First-principles data

Crystal & System & Functional & Remark & Result \\
\hline
solid GeCl4 & molecular crystal, space group P21/c, 4 formula units per primitive cell & rev-vdW-DF2 & this method missed its lab check on differences between like compounds; melting and decomposition are ignored; this functional's sublimation energies depend on the pseudopotentials & decimal logarithm of the saturated vapour pressure in Pa at -100 °C -1.0; decimal logarithm of the saturated vapour pressure in Pa at -50 °C 2.2; decimal logarithm of the saturated vapour pressure in Pa at 0 °C 4.2; decimal logarithm of the saturated vapour pressure in Pa at 25 °C 4.9; T$_{sub}$ at a vapor pressure of 1 Torr 221 K \\
BCl$_{3}$ (solid) & molecular crystal, space group P63/m, 2 formula units per primitive cell & rev-vdW-DF2 & this method missed its lab check on differences between like compounds; melting and decomposition are ignored; this functional's sublimation energies depend on the pseudopotentials & decimal logarithm of the saturated vapour pressure in Pa at -150 °C -3.2; decimal logarithm of the saturated vapour pressure in Pa at -100 °C 1.6; decimal logarithm of the saturated vapour pressure in Pa at -50 °C 4.2; decimal logarithm of the saturated vapour pressure in Pa at 25 °C 6.3; T$_{sub}$ at a vapor pressure of 1 Torr 182 K \\